| Crystal | Case | Functional | Remark | Lower principal strain of the bottom electrode to fit the film (positive if tensile) [%] | Higher principal strain of the bottom electrode to fit the film (positive if tensile) [%] | Lower principal strain of the top electrode to fit the film (positive if tensile) [%] | Higher principal strain of the top electrode to fit the film (positive if tensile) [%] |
|---|---|---|---|---|---|---|---|
| shorted capacitor of wurtzite Al0.67Sc0.33N (0001) on Pt(111) and under Hf-ended HfN(111) | 8 cation planes thick, ordered alloy with zigzag chains of the rarer cation, fcc Pt and rock-salt HfN strained to fit the film, abrupt single-domain model | r2SCAN+rVV10 | not checked against measurements | 1.3 | 1.8 | 2.0 | 2.5 |